[LAK on r²SCAN geometries] amorphous Ga-Zn oxide (Ga:Zn = 2:1), Ga atom (bonded to 4 O; 3.27 Å from the defect) at an O vacancy (charge +2; the missing O was bonded to 3 Ga; nearest metals Ga at 2.5 Å, Ga at 3.3 Å, Zn at 3.3 Å, Zn at 3.4 Å and Ga at 3.5 Å) (remark: such values missed their lab check; a learned potential made the glass; includes a lasting rearrangement of the glass): ⁷¹Ga C_Q = -19.9 MHz
[r2SCAN] HZO (No. 7), zirconium-site yttrium complexed with hafnium-site gallium, polar orthorhombic, layer-by-layer Hf/Zr ordering on (001), defect charge 0 (remark: such values missed their lab check, which had only other elements): initial-state Zr 3d BE shift vs. pristine bulk (one atom, 4.6 Å from defect center) = -0.05 eV
[r2SCAN] InP (F-43m), ordered alloy with B on 1 of 8 In sites, neutral In7BP8 cell of symmetry F-43m, in tension along [111], other stresses relaxed (remark: the structure may change to another form before the highest stress): volume change at 20.3% tensile strain = 15.1 %, volume change at 21.4% tensile strain = 16.1 %, volume change at 22.8% tensile strain = 17.6 %, volume change at 25.3% tensile strain = 20.2 %
[rev-vdW-DF2] OH-terminated α-cristobalite SiO₂(101) with 4.9 single Si-OH groups per nm², band of the bend of OH bonded to Si (mixed with the Si-O stretch of OH bonded to Si; motion of the slab's own bonds; the higher in wavenumber of 2 such; 2 modes per cell) at the reacting site after the step O-SiMe3* + AlCl3 → O-AlCl2* + SiMe3Cl (earlier: SiMe3(NMe2) binds at O-H and loses NMe2 as HNMe2), slab model with a cell area of 1.6 nm² (remark: not checked against measurements; the product may have lower forms): integrated IR absorption intensity per cell, polarised along the surface normal = 6.4 km/mol
[PBEsol] pristine Rh(111), band of the Al-C stretch of CH3 bonded to Al (mixed with the rock of CH3 bonded to Al; one mode per cell) at the reacting site after the step AlMe3 → AlMe2* + Me*, slab model with a cell area of 1.0 nm² (remark: such values missed their lab check in r2SCAN+rVV10; the product may have lower forms): harmonic frequency ω = 658 cm-1
[r²SCAN + one-dimensional multiphonon theory with HSE06 coupling] beta-silicon nitride, vacant nitrogen site complexed with silicon-site carbon, N site type: 3 × Si at mean 1.74 Å, spin polarization 1 μB at q = 0 and 0 μB at q = -1, metastable minimum used for q = 0 (remark: such values missed their lab check badly, and real capture can be far faster): electron capture cross section by direct multiphonon emission at 300 K for the defect in charge state 0 = 3.4e-17 cm²
[binary-encounter-Bethe (BEB) theory on G0W0 levels//ωB97X-D3(BJ)] gaseous ZrCl3(NEtMe), name: trichloro(ethylmethylamido)zirconium (remark: not checked against measurements): σ_ion (total, electron impact, 70 eV) = 25.5 Å², σ_ion (total, electron impact, 100 eV) = 24.6 Å², σ_ion (total, electron impact, 200 eV) = 19.2 Å², σ_ion (total, electron impact, 500 eV) = 11.1 Å², σ_ion (total, electron impact, 1000 eV) = 6.71 Å²
[binary-encounter-Bethe (BEB) theory on Hartree-Fock orbitals with an ωB97M-V threshold] gaseous SbCl2(OMe), name: dichloro(methoxo)antimony (remark: this method missed its lab check): σ_max (total electron-impact ionization) = 13.9 Å²
[HSE06 on r²SCAN geometries] a-InGaZnO (In:Ga:Zn = 3:1:1), In atom (bonded to 6 O; 3.75 Å from the defect) at an O vacancy with one H 2.2 Å away (charge -1; as H on metal; the missing O was bonded to 4 In; the metals nearest to the vacant site are In at 1.8 Å, In at 2.0 Å, In at 2.4 Å, In at 2.6 Å and In at 3.7 Å) (remark: such values missed their lab check, which had only other elements; a learned potential made the glass; it may ionize in a larger cell; metals trap two of the electrons, and in HSE06 such forms are almost never as stable as charge +1): indium-115 quadrupolar coupling C_Q = 245 MHz
[r2SCAN] F-substituted α-Ga₂O₃ (R-3c, 1.04% F on the O site, 6.5×10²⁰ cm⁻³), without spin-orbit coupling, periodic arrangement of neutral dopant atoms, undoped bulk r2SCAN cell dimensions (remark: the same calculation in HSE06 missed its lab check): Fermi energy referenced to the VBM = 4.358 eV, m*_opt (electrons) = 0.374 m₀, bare plasma energy = 1.55 eV
[DD-r²SCAN + one-dimensional multiphonon theory with HSE06 coupling] monoclinic hafnium oxide (No. 14), hydrogen at an interstitial site complexed with a vacant hafnium site, N↑ − N↓ equivalent to 0 μB at q = -1 and 1 μB at q = -2, higher-lying local minimum at q = -2 (remark: one charge is never the lowest (negative U); the carrier changes its orbital on the way; one vibration describes it poorly; the host also self-traps holes; other routes probably dominate; such values missed their lab check badly, and real capture can be far faster): hole capture cross section by direct multiphonon emission at 300 K for the defect in charge state -2 = 9.9e-21 cm²
[r2SCAN] a-InGaZnO (In:Ga:Zn = 2:1:2), O atom (bonded to 2 In and 2 Zn; 3.66 Å from the defect) at interstitial H (charge -1; as a hydroxyl; nearest metals Zn at 2.4 Å, Zn at 2.5 Å, In at 2.7 Å, In at 2.9 Å and In at 3.0 Å) (remark: not checked against measurements; a learned potential made the glass; it may ionize in a larger cell; metals trap two of the electrons, and in HSE06 such forms are almost never as stable as charge +1; includes a lasting rearrangement of the glass; without the cell's charged background, about 0.2 eV higher per unit of positive charge; with the core hole its sign may differ): initial-state contribution to the O 1s binding energy shift from the average over O atoms in the defect-free film = 0.34 eV, initial-state chemical shift of the O 1s XPS binding energy from the same atom's defect-free value = 0.00 eV
[r2SCAN] cubic yttrium oxide (No. 206), vacant oxygen site complexed with yttrium-site aluminum, most stable geometry for each charge state (remark: its two charges lie on unlike sites or axes; not checked against measurements): (1+/0) thermodynamic transition level above the valence band edge = 3.78 eV, d(ET − EV)/dp, +1/0 level = 38 meV/GPa, pressure dependence of the (+1/0) level depth below EC, d(EC − ET)/dP = -11 meV/GPa
[r²SCAN+rVV10] amorphous-phase GeSe, reaction Ge-Ge + CH3OH → Ge-OCH3 + H-Ge of one molecule with one Ge-Ge bond, chosen typical bond 2.6 Å, attacked Ge 3×Se + 1×Ge, leaving Ge 2×Se + 1×Ge at 94°, 103° to the bond (remark: a learned potential made the glass; the attacked bond doesn't fully break): zero-point energy correction to the transition-state energy relative to the free gas and the empty glass = -0.11 eV, ZPVE contribution to the reaction energy ΔEr (w.r.t. the gas-phase reactant and guest-free glass) = -0.04 eV
[ωB97M-V/SMD//B3LYP-D4] reaction of H₃PO₄ with YCl₂(H₂O)–OY(OH)₂(H₂O) (model compound for Y₂O₃) that cleaves the Y–O linkage in aqueous solution, with 3 extra explicit water molecules and 1 M etchant, route where the new group first attaches to the metal (remark: this method missed its lab check; includes the metal's uptake of water; the metal may hold too few waters; forms with a further bridge, which can be much lower, were left out): relative electronic energy of TS2 (Y–O bond forming, separated reactants = 0) = -254.6 kJ/mol, electronic energy of IM2 (uncleaved, with a new non-water group attached to the metal) relative to the sum of the isolated reactant energies = -277.9 kJ/mol, electronic energy of the third saddle point (H transfer) relative to the separated-reactant limit = -232.6 kJ/mol
[r²SCAN+rVV10] bare Cu(100), gain peak (mostly the antisymmetric C-H stretch of CH3 bonded to Si; the higher in wavenumber of 2 such) in the infrared difference spectrum (after less before, reacting groups only, field normal to the surface, 20 cm-1 line width) of the step SiMe3(NMe2) → SiMe3* + NMe2*, 1.0 nm² cell (remark: not checked against measurements; the product may have lower forms): IR intensity gained per cell (single-line equivalent at equal height) = 9.0 km/mol